Computed values

1. fourth transition state in the aqueous cleavage of the Hf-N bond of Hf(OH)3-NHHf(OH)3 (a cluster model of the oxidised surface of a nitride of Hf) by H2O2 (keeping its O-O bond), 3 further explicit waters, etchant at 1 mol/L, a path on which the metal first binds the new group; at this point: Hf-N breaks: ωB97M-V/SMD//B3LYP-D4 Wiberg bond order between the central Hf and the leaving N 0.06, IAO charge on the central Hf atom 1.73 e, q_IAO(leaving N) -0.97 e